4H-carborundum (space group P6_3mc, No. 186), Al-on-C substitution (Al_C), 4H, C(h) site, charge state +1, 2 unpaired electrons, free-carrier scattering neglected, directionally averaged
functional: r²SCAN + T-matrix and Boltzmann transport
remark: this method missed its lab check on dopants that give free carriers; the defect's scattering is probably a little low; leaves out scattering by the defect's spin or reorientation
lattice contribution to the thermal conductivity at 300 K with 1 × 10¹⁷ defects per cm³: 426 W m⁻¹ K⁻¹
lattice thermal conductivity at 300 K for a defect concentration of 1 × 10¹⁸ cm⁻³: 405 W m⁻¹ K⁻¹
k_L (300 K, defect conc. 1e19 cm⁻³): 309 W m⁻¹ K⁻¹
phononic thermal conductivity at 300 K with 1 × 10²⁰ defects per cubic centimeter: 159 W m⁻¹ K⁻¹